{"formula": "In3Rh2", "case": "(0001) thin film, about 11 Å thick, with Ga for the outermost In", "xc": "SCAN+rVV10", "electron work function [eV]": 4.8}
{"formula": "(001) CoTeO3 surface", "sg": "Pnma", "case": "10.5 Å film", "xc": "HISS", "remark": "not the ground state", "CBM depth below vacuum [eV]": 2.3}
{"formula": "SrCa2Cu9", "sg": "C2/m", "xc": "DFT-r2SCAN", "volume [Å3/atom]": 16}
{"formula": "Co5NiAg2", "sg": "Cm", "case": "neutral Co vacancy (site 2 of 5), 24-atom cell", "xc": "DFT-r2SCAN", "mean density of states in a window of roughly ±0.4 eV centred on E_F [states/eV per atom]": 0.848, "degree of spin polarisation around E_F [%]": -68.17, "total magnetization of the cell [μB]": 28.19, "maximum spin magnetic moment on a single atom [μB]": 1.965}
{"formula": "GaCo4Sc5", "sg": "P4/mmm", "xc": "rev-vdW-DF2", "mean density of states in a window of roughly ±0.2 eV centred on E_F [states/eV per atom]": 0.531, "maximum spin magnetic moment on a single atom [μB]": 0.369}
{"formula": "Pt2Pd7", "sg": "P-31m", "case": "(11-20) surface, 4.8 Å film", "xc": "HISS", "electron work function [eV]": 5.4}
{"formula": "(10-10) GaCuU surface", "sg": "P6_3/mmc", "case": "15.8 Å film", "xc": "PBEsol+SOC", "surface energy γ [J/m²]": 1.4}
{"formula": "In2NiPd9", "sg": "P4/mmm", "xc": "DFT-r2SCAN", "remark": "doubtful", "degree of spin polarisation around E_F [%]": -24.79, "maximum spin magnetic moment on a single atom [μB]": 0.995}
{"formula": "CaCs2I4", "sg": "I4/mmm", "xc": "HSE06+BSE", "lowest direct exciton binding energy [eV]": 0.808, "BSE refractive index at 589 nm": 1.989}
{"formula": "In3NiSc4", "sg": "P4/mmm", "case": "Sn substituting for In (site 1 of 2), 1 in 12", "xc": "DFT-PBEsol", "mean density of states in a window of roughly ±0.4 eV centred on E_F [states/eV per atom]": 0.719, "degree of spin polarisation around E_F [%]": 6.95, "maximum spin magnetic moment on a single atom [μB]": 0.322}
{"formula": "GaScY6N8", "sg": "R-3m", "case": "Si substituting for N (site 2 of 4), 1 in 24", "xc": "DFT-r2SCAN", "substitutional energy [eV]": 6.6}
{"formula": "(11-20) AgAu2RhMg4 surface", "sg": "R-3m", "case": "6.8 Å film", "xc": "DFT-HSE06", "remark": "doubtful", "electron work function [eV]": 4.1}
{"formula": "(100) Sn3In8 surface", "sg": "C2/m", "case": "10.2 Å film", "xc": "DFT-HSE06", "remark": "doubtful: it includes the strain energy of another functional's geometry", "surface energy γ [J/m²]": 0.4}
{"formula": "Sn2Cs4BrCl3I4", "sg": "C2/m", "xc": "PET-OMAD-S+D3(BJ) (machine-learned potential)", "bulk modulus [GPa]": 18}
{"formula": "Bi3Ca8AsO2", "sg": "Amm2", "xc": "SevenNet-l3i5+D3(BJ) (machine-learned potential)", "formation energy [eV per atom]": -1.6}
{"formula": "PtK2TeSe", "sg": "C2/m", "xc": "MS-PBEl", "formation energy [eV per atom]": -0.9}
{"formula": "(010) AuPd6Sb2 surface", "sg": "C2/m", "case": "6.2 Å film", "xc": "rev-vdW-DF2", "electron work function [eV]": 5.0}
{"formula": "CoScP", "sg": "Pnma", "xc": "DFT-PBEsol", "mean density of states in a window of roughly ±0.4 eV centred on E_F [states/eV per atom]": 0.686}
{"formula": "AgPdSr2", "sg": "Fm-3m", "xc": "DFT-HSE06", "remark": "doubtful: it includes the strain energy of another functional's geometry", "formation energy [eV per atom]": -0.4}
{"formula": "(001) Mo8Nb2Hf surface", "sg": "C2/m", "case": "13.7 Å film", "xc": "DFT-PBEsol", "mean density of states in a window of roughly ±0.2 eV centred on E_F [states/eV per atom]": 0.828}
{"formula": "InCu2", "sg": "Fd-3m", "case": "neutral Cu monovacancy, 24-atom cell", "xc": "DFT-r2SCAN", "average outward breathing displacement of the defect's nearest neighbours [angstrom]": -0.028, "maximum host-atom displacement [angstrom]": 0.031}
{"formula": "wolframite-type GaTaO4", "sg": "P2/c", "xc": "DFT-PBEsol", "volume [Å3/atom]": 11}
{"formula": "Pt2Fe2V", "case": "(001) thin film, about 8 Å thick ({110} on the underlying tetragonal axes), with Ni for the outermost Pt", "xc": "DFT-r2SCAN", "remark": "doubtful", "mean density of states in a window of roughly ±0.2 eV centred on E_F [states/eV per atom]": 0.941, "degree of spin polarisation around E_F [%]": -52.00, "maximum spin magnetic moment on a single atom [μB]": 3.013}
{"formula": "CoBaSi", "sg": "P4/nmm", "xc": "DFT-PBEsol", "lattice parameter along the a axis [angstrom]": 3.900, "lattice parameter c [angstrom]": 9.782, "ρ [g/cc]": 5.009, "average nearest-neighbor distance [angstrom]": 2.582, "average distance from Si to its 4 nearest neighbors [angstrom]": 2.244}
{"formula": "InMgCl3", "sg": "Pm-3m", "xc": "DFT-HSE06", "computed largest gap near E_F [eV]": 4.369, "computed gap between the highest occupied and lowest unoccupied levels [eV]": 4.369}
{"formula": "Sn7Ge5Si4", "sg": "P1", "case": "neutral Si vacancy (next to 1 Si and 3 Sn), 32-atom cell, from the pure elements", "xc": "DFT-HSE06", "remark": "doubtful: it includes the strain energy of another functional's geometry", "defect formation energy [eV]": 1.4}
{"formula": "(100) SnPb4Se2Te3 surface", "sg": "I4mm", "case": "8.9 Å film", "xc": "DFT-PBEsol", "IP [eV]": 4.5}
{"formula": "Ag3TeSe3Br", "sg": "R3m", "case": "Sb substituting for Se, 1 in 12", "xc": "DFT-r2SCAN", "total magnetization of the cell [μB]": 1, "maximum spin magnetic moment on a single atom [μB]": 0.321}
{"formula": "(101) CuAu4 surface", "sg": "I4/mmm", "case": "5.7 Å film", "xc": "DFT-HSE06", "remark": "doubtful: it includes the strain energy of another functional's geometry", "surface energy γ [J/m²]": 0.8, "experiment": "Cu0.2Au0.8 (alloy): mean surface energy 1.14 J/m² (1123 K)"}
{"formula": "Mg16O4AsS11", "sg": "Cm", "xc": "DFT-PBEsol", "maximum spin magnetic moment on a single atom [μB]": 0.437}
{"formula": "Ag2Pd9Nb", "sg": "P4/mmm", "xc": "DFT-r2SCAN", "lattice parameter along the a axis [angstrom]": 3.950, "lattice parameter c [angstrom]": 11.86}
{"formula": "rutile-type RuO2", "case": "neutral H in an interstitial position, 24-atom cell, O-rich", "xc": "DFT-r2SCAN", "remark": "doubtful: it includes the strain energy of another functional's geometry", "defect formation energy [eV]": -0.1}